Simulation summary

With PBEsol, we obtain for the band of the skeletal bend at C bonded to C and three F (mixed with the symmetric C-F stretch of CF bonded to C and two F; skeletal bend at C bonded to C and two O; the highest in wavenumber of 4 such; one mode per cell) at the reacting site after the step OH* + CF3COOH → O2CCF3* + H2O on hydroxylated monoclinic HfO2(-111), with 2.3 terminal OH and 2.3 bridging OH per nm² (1.3 nm² cell) (remark: such values missed their lab check in r2SCAN+rVV10; the product may have lower forms) a harmonic wavenumber of 703 cm-1.
With r²SCAN+rVV10, we obtain for Ruddlesden-Popper Sr5Ti4O13 with 1 La for Sr and 1 Sc for Ti in 2 formula units (lowest arrangement found, stress-free, space group P1) (remark: not checked against measurements) a mean bond length of Sc of 2.060 Å, a shortest bond of Sc of 2.048 Å, an effective coordination number of Sc of 6, a largest displacement of Sc from its ideal site of 0.04 Å and a largest displacement of O from its ideal site of 0.43 Å.
Calculations on the band of the O-H stretch of weakly hydrogen-bonded OH bonded to two Zn (one mode per cell) at the reacting site before the step O-H* + O-MoO2Cl* → (O)2MoO2* + HCl (earlier: MoO2Cl2 binds at O-H and loses Cl as HCl) on amorphous InGaZnO4 with 6.9 OH/nm² (1.2 nm² per periodic cell) with rev-vdW-DF2 (remark: not checked against measurements; one small patch, and a learned potential made the glass) yield an infrared intensity (per cell, field normal to the surface) of 33 km/mol.
Calculations on the reactant-side complex (gas-phase protolysis, RuO(OH)2F2 + H2O → RuO(OH)3F + HF) (spin multiplicity 1) with ωB97X-D3(BJ) yield a Ru-F distance (bond that the reaction breaks) of 1.89 Å, a Ru-F Mayer bond order (bond that the reaction breaks) of 0.75, a H-O distance (bond that the reaction breaks) of 0.97 Å, a H-O Mayer bond order (bond that the reaction breaks) of 0.97, a Ru-O distance (bond that the reaction forms) of 3.77 Å and a Ru-O Mayer bond order (bond that the reaction forms) of 0.00.
With DD-PBE0 on HSE06 geometries, we obtain for Co at a substitutional site in cubic C [Fd-3m] (charge -1, spin 1, about C3v symmetry, nucleus: C with 3 C at 1.51 to 1.52 Å and 1 Co at 1.76 Å, 1.76 Å from the atom with the most spin) an isotropic ¹³C hyperfine coupling a of -17.8 MHz, an axial ¹³C hyperfine coupling b (A∥ = a + 2b) of -1.60 MHz and a net spin on the atom (in its Voronoi cell) of -0.037 electrons.
With PBEsol, we obtain for the band of the antisymmetric Si-N stretch of N bonded to Hf and two Si (one mode per cell) at the reacting site after the step N-H* + HfI4 → N-HfI3* + HI on β-Si3N4(0001) functionalized with NH2 at 6.0/nm² and NH at 6.0/nm² (1.5 nm² per periodic cell) (remark: the product may have lower forms) a mean length of the stretching bonds of 1.710 Å.
With r2SCAN, we obtain for Pt substituting for Si near the interface of HfO2/SiO2 on Si0.75Ge0.25(001) pseudomorphically strained to Si (3.1 Å into Si0.75Ge0.25 from interface 1 (top (001) face of Si0.75Ge0.25, in contact with SiO2)) (remark: one site in one model) a transition level above valence band of Si0.75Ge0.25 (0/-1) of 0.32 eV.
Calculations on Si2H6* on Si-terminated tetragonal MoSi2(112) with Br* preadsorbed at 6.5 nm⁻² (slab cell with a surface area of 1.24 nm²) with optB88-vdW//rev-vdW-DF2 (remark: the same calculation in rev-vdW-DF2 missed its lab check on clean surfaces; the surface itself rearranges; the layer has a lower arrangement that the search missed) yield an adsorption energy (negative if bound) of -0.47 eV and a change in adsorption energy from the clean surface (positive if weaker) of -0.01 eV.
With r²SCAN on HSE06 geometries, we obtain for a Mn atom occupying a Zr lattice site in m-ZrO2 (charge +2, spin 1/2, about C1 symmetry, nucleus: O with 1 Mn at 1.87 Å and 2 Zr at 2.10 Å, 1.87 Å from the atom with the most spin) (remark: the ground state is unsure; may be spin-contaminated) a quadrupole coupling eQVzz/h of ¹⁷O of -4.02 MHz and a net spin on the atom (in its Voronoi cell) of -0.003 electrons.
With DD-r²SCAN, we obtain for a defect pair of O at an interstitial site and Pt at a substitutional site in diamond cubic Si [Fd-3m] (lowest-energy structure taken separately for each charge) a lowest principal value of the elastic dipole (positive if it expands the crystal) (charge 0) of -3.3 eV, a middle principal value of the elastic dipole (positive if it expands the crystal) (charge 0) of -0.7 eV and a highest principal value of the elastic dipole (positive if it expands the crystal) (charge 0) of 21.7 eV.
Calculations on Rh(CH2CHCH2)(CO)2 adsorbed on Si-terminated MnP-type RhSi(011) (axes b < a < c) precovered with 12.6 H per nm² (slab cell with a surface area of 1.58 nm²) with rev-vdW-DF2 (remark: the layer rearranges into a higher form than its reference, and a lower one may exist) yield a shortest bond from adsorbate Rh to surface Si of 2.52 Å, a shortest bond from adsorbate Rh to surface Rh of 2.77 Å, a shortest bond from adsorbate C to surface Si of 1.93 Å, a shortest bond from adsorbate C to surface Rh of 2.04 Å, a longest Rh-C bond length within the adsorbate of 2.33 Å and a longest C-C bond length within the adsorbate of 1.50 Å.
Calculations on a C atom (in C3H7O; bonded to H, O and 2 C) of reacted iPrOH (split into C3H7O (on Ta) and H (on Ta)) on bare θ-TaN(0001), ending in Ta (at a coverage of 1.12/nm²) with PBEsol ΔSCF on r²SCAN+rVV10 geometries (remark: not checked against measurements; the surface is metastable, as it has a lower form; other products may be lower) yield a core-level C 1s binding-energy shift (relative to C bonded to H, O and 2 C in gaseous iPrOH, after adding the adsorbate-free surface's work function) of -0.60 eV.
Calculations on N on Si's site with added H near the interface of Si3N4 on Si(001) (2.1 Å into the Si from interface 1) with r2SCAN (remark: one site in one model; this method missed its lab check) yield a N-H bond length (charge state 0) of 1.015 Å, a harmonic N-H stretch wavenumber (charge state 0) of 3487 cm-1, an anharmonic N-H stretch wavenumber (charge state 0) of 3324 cm-1, a harmonic N-D stretch wavenumber (charge state 0) of 2548 cm-1 and an anharmonic N-D stretch wavenumber (charge state 0) of 2461 cm-1.
Calculations on Hf(MeCp)2Me(OMe) adsorbed on bare Ru(0001) (associative (non-dissociative) adsorption at 0.63 nm⁻²) with r²SCAN+rVV10 (remark: partly dissociated, with a bond stretched by over 18%; at best metastable, as a reacted form is lower in r2SCAN+rVV10) yield a deformation energy of the surface of 0.41 eV, a deformation energy of the adsorbate of 4.37 eV, an interaction energy of the deformed adsorbate and surface of -7.12 eV and a nonlocal dispersion term of the adsorption energy of -1.53 eV.
Calculations on the reaction Ni(Me-amd)* + H* → Ni* + HMe-amd* on Al-terminated NiAl(100) (HMe-amd: N,N'-dimethylacetamidine, Me-amd: N,N'-dimethylacetamidinate) with RPBE//rev-vdW-DF2 yield an activation barrier from the separately adsorbed reactants of 1.50 eV.
With r²SCAN+rVV10//rev-vdW-DF2, we obtain for the reaction O2* → 2 O* on Si-terminated Mo3Si(110) precovered with 17.0 O per nm² (1.35 nm² cell) (remark: the same calculation in rev-vdW-DF2 missed its lab check on clean surfaces' barriers; the layer has a lower arrangement that the search missed; the surface itself rearranges; counts from the reactant's rearranged layer; the search may have missed a lower arrangement of the layer; may include a further rebuilding of the surface; the clean surface's value is doubtful) an energy of the transition state less that on the clean surface, both relative to the gas of -0.43 eV.